DFT results

Compound & Symmetry & experiment & Method & ε$_{s}$ \\
\hline
CaMnSi2O6 & C2/c & - & PBEsol+U & 9.6 \\
BaSb2O6 & P-31m & - & r2SCAN meta-GGA & 9.3 \\
MgAlBO4 & Pnma & - & r2SCAN meta-GGA & 7.9 \\
Ba$_{6}$Lu$_{2}$W$_{3}$O$_{18}$ & R$\bar{3}$m, rhombohedral & - & r2SCAN meta-GGA & 29.9 \\
RuGa$_{3}$ & P4$_{2}$/mnm, tetragonal & - & r2SCAN meta-GGA & 34.2 \\
CoSO4·H2O & C2/c & - & r2SCAN+U and HSE06 & 6.8 \\
monoclinic aluminum niobate & - & static permittivity = 12 (ceramic, microwave frequency) & r2SCAN meta-GGA & 11.2 \\
MgV2O6 & C2/c & - & r2SCAN meta-GGA & 8.3 \\
Mg$_{3}$Hg$_{2}$Se$_{5}$ & I$\bar{4}$m2, tetragonal & - & r2SCAN and r2SCAN+rVV10 & 11.5 \\
BaPdTe & I4$_{1}$md, tetragonal & - & r2SCAN and r2SCAN+rVV10 & 16.6 \\
NiTi$_{3}$Sn$_{2}$(PO$_{4}$)$_{6}$ & R3, rhombohedral & - & r2SCAN+U and HSE06 & 12.4 \\
Ti$_{2}$Ni$_{2}$GaBi & I$\bar{4}$2d, tetragonal & - & r2SCAN meta-GGA & 29.6 \\